DFT (r2SCAN) gives an ordered alloy with Al on 1 of 8 Ti sites in TiN (space group Fm-3m) (neutral Ti7AlN8 cell of symmetry Fm-3m, in tension along [100], other stresses relaxed) a d_min(Al–N) at peak stress (neighbor pairs of the unstrained lattice) of 1.98 angstrom, a max. Al-N interatomic distance at max. stress (zero-strain neighbor list) of 2.44 angstrom, a d_min(Ti–N) at peak stress (neighbor pairs of the unstrained lattice) of 2.06 angstrom and a max. Ti-N interatomic distance at max. stress (zero-strain neighbor list) of 2.42 angstrom.